WV4Al (F-43m) by HISS+SOC => atomic volume 13.8 A^3/atom
As2 Ga3 In3 Sb4 (C222), 2:2 superlattice by DFT (PBEsol) => heat of formation 0.02 eV per atom
Ag1 Ba1 Bi2 Pd1 (P4/nmm) by r2SCAN meta-GGA => density of states N(E) averaged over approximately EF ± 0.4 eV 0.366 states/eV per atom
ordered Cu5Al0.5In0.5 (P-62m), 2:2 superlattice by DFT (PBEsol) => density of states N(E) averaged over approximately EF ± 0.4 eV 0.286 states/eV per atom
ordered BaMo0.5W0.5O4 (I-4), 1:1 superlattice by TASK (remark: doubtful) => me* 5.85 m0
Ta2Si (I4/mcm) by DFT (PBEsol) => atomic volume 15.8 A^3/atom
magnesium gallium selenide (MgGa2Se4) (P-42m) by DFT (PBEsol) => me* 0.15 m0
Ir2 Ni1 Si2 (P-3m1) by AM05 => density of states N(E) averaged over approximately EF ± 0.4 eV 0.454 states/eV per atom
Ga2 Pt4 V1 Zr1 (P-3m1), 2:2 superlattice by PET-OMat-S (machine-learned potential) => bulk modulus K 177 GPa
C1 Nb1 Zr1 (P-3m1), 4:4 superlattice by r2SCAN meta-GGA => density of states N(E) averaged over approximately EF ± 0.4 eV 0.648 states/eV per atom
CsRb2Au3As2 (R-3m) by OFR2 (remark: doubtful: it includes the strain energy of another functional's geometry) => heat of formation -0.52 eV per atom
Co1 Fe1 Ga1 Mn1 (Pmm2), 2:2 superlattice by PBEsol+DMFT => largest local d moment surviving at long times in the paramagnet 3.260 μB, highest instantaneous on-site magnetic moment of the d electrons 3.486 μB
Ge1 O4 Ti1 (P2_1), 4:4 superlattice by r2SCAN meta-GGA => me* 3.52 m0
TaSeS (P3m1), 3 + 3 superlattice by r2SCAN+D3(BJ) => atomic volume 21.1 A^3/atom
Cl6 Cu1 In1 K2 (Fm-3m) by HSE06 hybrid DFT => calculated band gap 1.22 eV
germanium phosphide (GeP), freestanding sheet by rVV10 => electron affinity 4.73 eV
Co3 Pt1 (Pm-3m) by EAM (force field) => bulk modulus K 193 GPa
In4 Pb1 Sn1 Sr2 Zn2 (P4mm), 2:2 superlattice by r2SCAN meta-GGA (remark: doubtful: the k-mesh, or the interpolation on it, may be too coarse) => a 4.776 Å, unit-cell parameter c 23.74 Å, avg. NN distance (Sn) 2.641 Å, avg. NN distance (Pb) 2.718 Å
Co1 Fe1 Pt2 (Pmm2) by LDA (VWN) => density of states N(E) averaged over approximately EF ± 0.4 eV 0.981 states/eV per atom, DOS spin polarization near EF -31.78 %, maximum local spin moment 2.952 μB
As4 Mo1 Nb1 (P2/m), 1:1 superlattice by rev-vdW-DF2 (remark: doubtful: it includes the strain energy of another functional's geometry) => heat of formation -0.35 eV per atom
Mn1 O2 S2 Sr2 Zn1 (P3m1) by WC => maximum local spin moment 3.971 μB
Al1 Mo6 Pt1 (P-4m2), 2:2 superlattice by DFT (PBEsol) => heat of formation -0.17 eV per atom
V4MoWMnFe (Pm), 2 + 2 superlattice by SevenNet-0 (machine-learned potential) => Hill shear modulus 20.61 GPa, VRH-averaged elastic modulus E 59.96 GPa, Poisson's ratio (Voigt–Reuss–Hill average) 0.455, polycrystalline longitudinal elastic wave velocity vl 5.153 km/s, polycrystalline transverse sound velocity 1.486 km/s, elastic Debye temperature θD 213.4 K
CsRbMgCdSb2 (Pm), 2 + 2 superlattice by HSE06 hybrid DFT => bulk modulus K 18 GPa